First-principles data

Formula & Space group & Functional & Remark & Result \\
\hline
BaCuAgO2 & C2/c & r²SCAN & - & direction-averaged hole mass m_h (harmonic mean) 0.967 m₀; maximum zone-centre vibrational frequency of the computational cell 615.5 cm^-1; excess enthalpy over a mechanical mixture of I41/amd BaCu2O2 and I41/amd BaAg2O2 -11.55 meV atom⁻¹ \\
rhombohedral CaGa2B2O7 & #155 & r²SCAN & doubtful & direction-averaged hole mass m_h (harmonic mean) 6.981 m₀ \\
Sc2O2S & P-3m1 & mBJ & doubtful & direction-averaged hole mass m_h (harmonic mean) 0.917 m₀ \\
Al2AsSb & P3m1 & WC & doubtful: the gap is so narrow that the bands may be inverted & direction-averaged hole mass m_h (harmonic mean) 0.210 m₀ \\
orthorhombic K2MgH3F & #71 & BLYP & - & direction-averaged hole mass m_h (harmonic mean) 1.821 m₀ \\
NaAgAu2Se2 & C2/m & HLE16 & - & direction-averaged hole mass m_h (harmonic mean) 0.959 m₀ \\
tetragonal Ba4SbTe2Cl & #139 & r²SCAN & - & direction-averaged hole mass m_h (harmonic mean) 0.411 m₀ \\
rhombohedral KTlPb2Cl6 & #146 & mBJ & - & direction-averaged hole mass m_h (harmonic mean) 0.607 m₀ \\
Rb2CaSnO4 & P2/m & r²SCAN & doubtful & direction-averaged hole mass m_h (harmonic mean) 1.378 m₀ \\
trigonal ZrSn2S2Se4 & #156 & SCAN+rVV10 & - & direction-averaged hole mass m_h (harmonic mean) 0.606 m₀ \\
cubic Li3TaSe4 & #215 & GGA-PBEsol & - & direction-averaged hole mass m_h (harmonic mean) 1.573 m₀; modulus of rigidity (Hill average) 5.47 GPa; aggregate Young's modulus Y (VRH) 13.88 GPa; elastic tensor component C11 27.27 GPa; elastic tensor component C12 1.43 GPa \\
cubic MgZrIrIn & #216 & WC & - & direction-averaged hole mass m_h (harmonic mean) 0.584 m₀ \\
FrCsAgInCl6 & F-43m & HLE16 & doubtful & direction-averaged hole mass m_h (harmonic mean) 0.924 m₀ \\
monoclinic Ge2SO3 & #8 & rVV10 & doubtful & direction-averaged hole mass m_h (harmonic mean) 0.521 m₀ \\
monoclinic LaY2Cu3O6 & #12 & N12 & doubtful & direction-averaged hole mass m_h (harmonic mean) 2.303 m₀ \\
monoclinic CdAt3 & #5 & DFT-LDA & doubtful & direction-averaged hole mass m_h (harmonic mean) 1.033 m₀ \\
trigonal TiPb2O6 & #162 & WC & - & direction-averaged hole mass m_h (harmonic mean) 0.367 m₀; modulus of rigidity (Hill average) 72.49 GPa; aggregate Young's modulus Y (VRH) 188.7 GPa; elastic tensor component C11 272.0 GPa; elastic tensor component C12 141.2 GPa \\
rhombohedral Ba3Y4O9 & #148 & mTASK & - & direction-averaged hole mass m_h (harmonic mean) 1.352 m₀ \\
monoclinic MgCd3Te3S & #8 & r²SCAN & - & direction-averaged hole mass m_h (harmonic mean) 0.321 m₀; maximum zone-centre vibrational frequency of the computational cell 319.8 cm^-1; excess enthalpy over a mechanical mixture of I-42m MgCd3Te4 and I-42m MgCd3S4 18.35 meV atom⁻¹ \\
monoclinic PbSbO2F & #11 & HSE & doubtful & direction-averaged hole mass m_h (harmonic mean) 1.175 m₀ \\
BeCd6SeTe6 & R3m & r²SCAN & - & direction-averaged hole mass m_h (harmonic mean) 0.295 m₀ \\
rhombohedral KLiTlSb & #160 & r²SCAN & - & direction-averaged hole mass m_h (harmonic mean) 0.429 m₀ \\
cubic Rb2CaCdF6 & #225 & GGA-PBEsol & doubtful & direction-averaged hole mass m_h (harmonic mean) 1.536 m₀ \\
BaSrMgP2 & Cmc21 & mBEEF & - & direction-averaged hole mass m_h (harmonic mean) 0.536 m₀ \\
rhombohedral Al7N3Sb4 & #146 & r²SCAN & - & direction-averaged hole mass m_h (harmonic mean) 0.905 m₀ \\
trigonal BaPtTeO6 & #149 & GGA-PBEsol & - & direction-averaged hole mass m_h (harmonic mean) 3.151 m₀; modulus of rigidity (Hill average) 39.39 GPa; aggregate Young's modulus Y (VRH) 104.5 GPa; elastic tensor component C11 194.4 GPa; elastic tensor component C12 106.4 GPa \\
rhombohedral BSiSbN4 & #146 & WC & - & direction-averaged hole mass m_h (harmonic mean) 1.367 m₀ \\
trigonal Mg3ZnGe2O8 & #164 & r2SCAN+rVV10 & - & direction-averaged hole mass m_h (harmonic mean) 1.495 m₀ \\
YScGe2O7 & C2 & LDA (VWN) & doubtful & direction-averaged hole mass m_h (harmonic mean) 2.005 m₀ \\
trigonal In2Ga6Se7S & #156 & r2SCAN-L & - & direction-averaged hole mass m_h (harmonic mean) 0.336 m₀ \\
CsNa2Au3Bi2 & R-3m & r²SCAN & doubtful: the gap is so narrow that the bands may be inverted & direction-averaged hole mass m_h (harmonic mean) 0.080 m₀ \\
orthorhombic In2HfO5 & #63 & GGA-PBEsol & - & direction-averaged hole mass m_h (harmonic mean) 1.484 m₀; modulus of rigidity (Hill average) 51.14 GPa; aggregate Young's modulus Y (VRH) 138.5 GPa; Poisson's ratio (Hill) 0.354; longitudinal wave velocity of the polycrystalline aggregate 5.643 km s⁻¹ \\